HISS gives interstitial H in amorphous In-Ga-Zn oxide (In:Ga:Zn = 5:1:3) (168-atom sample no. 6) (remark: a learned potential made the glass; not checked against measurements) a transition level below conduction band (+1/-1, between each charge's most stable site, counting only the hydride at -1) of -0.97 eV and a transition level below conduction band (+1/-1, between each charge's most stable site) of -0.63 eV.

DD-PBE0 predicts that a-InGaZnO (In:Ga:Zn = 5:1:6) with one O atom replaced by N (O site originally coordinated by three In atoms at 2.14, 2.20 and 2.21 Å) (remark: a learned potential made the glass; not checked against measurements, and a related check on crystals missed; a single hole may be bound too weakly; one site in one model) has a transition level below conduction band (+1/0) of 0.23 eV, a transition level below conduction band (0/-1) of 0.83 eV, a transition level above valence band (+1/0) of 2.69 eV and a transition level above valence band (0/-1) of 2.09 eV.

HISS gives a substitutional nitrogen impurity (N_O) in amorphous InGaZnO$_{4}$ prepared by melt quenching at 270 K/ps (where the removed O had bonds to Ga (1.90 Å), Zn (1.98 and 2.05 Å) and In (2.19 Å)) (remark: a learned potential made the glass; not checked against measurements, and a related check on crystals missed; one site in one model) a transition level below conduction band (+1/-1) of 1.19 eV and a transition level above valence band (+1/-1) of 2.38 eV.

DD-PBE0 gives a-InGaZnO (In:Ga:Zn = 1:1:2) with one O atom replaced by F (where the host O had bonds of 1.90, 2.08, 2.09 and 2.25 Å to Ga, Zn, In and Zn, respectively) (remark: a learned potential made the glass; not checked against measurements; one site in one model; the ion has left its site, so it's more like an interstitial near a neutral vacancy; includes a lasting rearrangement of the glass) a transition level below conduction band (+1/-1) of 0.17 eV.

r2SCAN predicts that a-InGaZnO (In:Ga:Zn = 1:1:4) with one O atom replaced by Cl (O site originally coordinated by two Zn at 1.91 and 1.92 Å and one In at 2.08 Å) (remark: a learned potential made the glass; not checked against measurements; one site in one model; includes a lasting rearrangement of the glass) has a transition level below conduction band (+1/-1) of -0.79 eV.

HSE06 (relaxed in HSE06) gives chlorine substituting for oxygen in amorphous indium zinc oxide with In:Zn = 2:1 (on a fourfold-coordinated O site with In neighbors at 2.10, 2.18, 2.26 and 2.26 Å in the defect-free host) (remark: a learned potential made the glass; not checked against measurements; one site in one model; the ion has left its site, so it's more like an interstitial near a neutral vacancy) a transition level below conduction band (+1/-1) of -0.94 eV.

r2SCAN predicts that H at an interstitial site in amorphous In-Ga-Zn oxide (In:Ga:Zn = 1:3:6 at. ratio) (realization no. 5 of the 154-atom cell) (remark: a learned potential made the glass; not checked against measurements; the RPA puts such levels lower in energy) has a transition level below conduction band (+1/-1, between each charge's most stable site, counting only the hydride at -1) of -0.88 eV and a transition level below conduction band (+1/-1, between each charge's most stable site) of -0.82 eV.

HSE06 predicts that a-InGaZnO (In:Ga:Zn = 4:1:1) with one O atom replaced by N (O site originally coordinated by Ga (2.07 Å) and three In (2.18, 2.19 and 2.20 Å)) (remark: a learned potential made the glass; not checked against measurements, and a related check on crystals missed; the RPA puts such levels lower in energy; one site in one model) has a transition level below conduction band (+1/-1) of 0.46 eV.

DD-PBE0 predicts that a V_O filled by two H in amorphous Ga-Zn-O, Ga:Zn = 1:2 (averaged over sites) (remark: a learned potential made the glass; not checked against measurements) has a transition level below conduction band (+2/0) of 0.56 eV and a transition level below conduction band (+2/0, after any downhill hop at each charge) of 0.60 eV.

DD-PBE0 gives substitutional N at the O site in amorphous In$_{2}$O$_{3}$ (O site originally coordinated by three In atoms at 2.02, 2.10 and 2.16 Å) (remark: a learned potential made the glass; not checked against measurements, and a related check on crystals missed; one site in one model) a transition level below conduction band (+1/-1) of 0.46 eV and a transition level above valence band (+1/-1) of 2.29 eV.

r2SCAN gives a-InGaZnO (In:Ga:Zn = 3:1:1) with one O atom replaced by N (O site originally coordinated by three Zn (1.96, 2.06, 2.14 Å) and one In (2.08 Å)) (remark: a learned potential made the glass; not checked against measurements, and a related check on crystals missed; a single hole may be bound too weakly; one site in one model) a transition level below conduction band (+1/0) of 0.44 eV and a transition level above valence band (+1/0) of 0.87 eV.

HSE06 predicts that a-InGaZnO (In:Ga:Zn = 2:3:1) with one O atom replaced by F (6-site average, replaced O surrounded by 1 In and 2 Ga) (remark: a learned potential made the glass; not checked against measurements; some of its traps are shallow in r2SCAN, and may ionise in a larger cell) has a transition level below conduction band (+1/-1) of -0.74 eV.

r2SCAN predicts that N on O's site in amorphous In-Ga-Zn oxide (In:Ga:Zn = 1:3:2) (at an O site originally bonded to Ga at 1.86 Å, Ga at 1.89 Å, In at 2.19 Å) (remark: a learned potential made the glass; not checked against measurements, and a related check on crystals missed; a single hole may be bound too weakly; one site in one model; includes a lasting rearrangement of the glass) has a transition level below conduction band (+1/0) of 0.75 eV and a transition level above valence band (+1/0) of 0.88 eV.

r2SCAN predicts that F on O's site in amorphous In-Ga-Zn oxide (In:Ga:Zn = 3:2:1) (at an O site originally bonded to Zn at 2.01 Å, In at 2.04 Å, In at 2.10 Å) (remark: a learned potential made the glass; not checked against measurements; one site in one model; in a larger cell the conduction band may take its electrons) has a transition level below conduction band (+1/-1) of -0.83 eV.

r2SCAN gives O at an interstitial site in amorphous In-Ga-Zn oxide (In:Ga:Zn = 2:1:2 at. ratio) (site hosting a peroxide anion at net defect charge 0, cation–O distances 2.00 Å (Zn) and 2.14 Å (In) for one atom, 1.93 Å (Zn) and 2.27 Å (In) for the other) (remark: a learned potential made the glass; not checked against measurements, and a related check on crystals missed; the RPA puts such levels lower in energy; one site in one model) a transition level below conduction band (0/-2) of 0.22 eV.

HISS gives a-InGaZnO (In:Ga:Zn = 3:1:2) with one O atom replaced by N (where the removed O had bonds to Ga (1.85 Å), Zn (2.02 and 2.05 Å) and In (2.11 Å)) (remark: a learned potential made the glass; not checked against measurements, and a related check on crystals missed; a single hole may be bound too weakly; one site in one model; includes a lasting rearrangement of the glass) a transition level below conduction band (+1/0) of 0.75 eV and a transition level above valence band (+1/0) of 2.29 eV.